Calculated properties

rev-vdW-DF2 run on (111) face of bare nickel, ordered monolayer of the alcohol C8H18O (R-OH → RO* + ½ H2, R = octyl), Γ = 4.81 molecules nm⁻², 1/cell (remark: not checked against measurements; uncertain by about 0.2 μB) finished: m_spin(coated FM slab) − m_spin(uncoated FM slab) = 0.2 μB per molecule